Ti4Ta2MoWSi8 [Amm2] by GGA-PBE (remark: doubtful: it includes the strain energy of another functional's geometry) => energy of mixing from Ti2TaMoSi4 and Ti2TaWSi4 in the Pmm2 structure -0.353 meV/atom